Computed values

| Formula | Functional | Result |
|---|---|---|
| PbTiO₃/PbHfO₃ heterostructure grown on PrScO₃(001) | a dielectric-dependent hybrid + SOC | VBO (PbTiO₃ relative to PbHfO₃) 0.260 eV; theoretical energy gap of PbTiO₃ 2.304 eV; theoretical energy gap of PbHfO₃ 3.424 eV |
| Ag₀.₅Na₀.₅SbO₃/SrTiO₃ heterostructure grown on SrTiO₃(001) | a dielectric-dependent hybrid + SOC | VBO (Ag0.5Na0.5SbO3 relative to SrTiO3) 0.183 eV; theoretical energy gap of Ag0.5Na0.5SbO3 1.577 eV; theoretical energy gap of SrTiO₃ 3.447 eV |
| Ag₀.₅Na₀.₅TaO₃/K₀.₅Ag₀.₅Ta₀.₂₅Nb₀.₇₅O₃ heterostructure grown on SrTiO₃(001) | a dielectric-dependent hybrid + SOC | VBO (Ag0.5Na0.5TaO3 relative to K0.5Ag0.5Ta0.25Nb0.75O3) 0.039 eV; theoretical energy gap of Ag0.5Na0.5TaO3 3.477 eV; theoretical energy gap of K₀.₅Ag₀.₅Ta₀.₂₅Nb₀.₇₅O₃ 2.705 eV |
| ZnSe₀.₅₆₂₅S₀.₄₃₇₅/Ga₀.₇₅Al₀.₂₅As heterostructure grown on GaAs(110) | HSE06 + SOC | VBO (ZnSe0.5625S0.4375 relative to Ga0.75Al0.25As) -0.989 eV; theoretical energy gap of ZnSe0.5625S0.4375 2.427 eV; theoretical energy gap of Ga0.75Al0.25As 1.624 eV |